DFT results

According to DD-r²SCAN, a nearest-neighbor Mg_Si–Mg_Si pair in quartz (SiO2) (space group No. 154) (ground-state configuration in each charge state) (remark: depends on the cell's size; not checked against measurements) has an algebraically smallest eigenvalue of Pij, the elastic dipole tensor, in the 0 charge state (positive if the crystal expands) of -3.0 eV, an intermediate eigenvalue of the elastic dipole tensor in charge state 0 (positive for lattice expansion) of 4.9 eV and a P1 in the 0 charge state (elastic dipole principal values ordered P1 ≥ P2 ≥ P3, positive for dilatation of the crystal) of 12.7 eV. According to r²SCAN ΔSCF, an O atom (of a hydroxyl; neighbours Zn at 2.11 Å (which has 4 O), In at 2.17 Å (5 O), In at 2.34 Å (6 O); H at 0.980 Å; 0.98 Å from the defect) at interstitial H (charge +1; as a hydroxyl; nearest metals Zn at 2.4 Å, In at 2.5 Å, Zn at 2.7 Å, In at 2.8 Å and Ga at 2.8 Å) in a-InGaZnO (In:Ga:Zn = 3:1:2) (remark: a learned potential made the glass; without the cell's charged background, about 0.2 eV higher per unit of positive charge) has a ΔBE(O 1s) relative to the O mean in the defect-free film of 2.01 eV.